Simulation summary

HISS run on an O vacancy with 2 N in place of 2 O beside it near the interface of amorphous SiO2 on amorphous InGaZnO4, 0.8 Å into the amorphous InGaZnO4 from interface 1 (remark: one site in one model; a lower structure may be missing; involves a charge at which two N have bonded as N2 or its anion; includes a wider rearrangement of the stack; an unsure charge correction; not checked against measurements) finished: defect passivation energy versus isolated N2 and O2 molecules, negative if exothermic, EF at mid-gap of amorphous InGaZnO4 = 4.94 eV